DFT results

GdPoAt (Pmmn)
functional: r2SCAN+rVV10
average Bader charge of Gd: 1.72 e
average Bader charge of Po: -1.11 e
average Bader charge of At: -0.61 e

AgCoScCl6 (P-31c)
functional: r2SCAN+U
splitting between the top valence band and the next same-spin band: 0.00 eV